Simulation summary

PBEsol on r²SCAN geometries gives In_Hf substitutional defect in amorphous Hf41Si11N48 (averaged over the different sites) (remark: not checked against measurements; a learned potential made the glass; other atoms move most in some hops; some hops end in hardly any well; some hops differ from the host atom's; sites were chosen for an easy hop of the host's atom) a ΔEa vs Hf self-diffusion, vacancy hop (barrier difference − binding) of -1.42 eV.